According to DFT-HSE06, interstitial H in amorphous In-Ti oxide (In:Ti = 5:1) (155-atom sample no. 5) (remark: a learned potential made the glass; the activation energy is too high, to judge by measurements on In-Ga-Zn oxides) has an effective long-range hopping barrier with the deepest site as energy zero, charge +1 of 1.29 eV.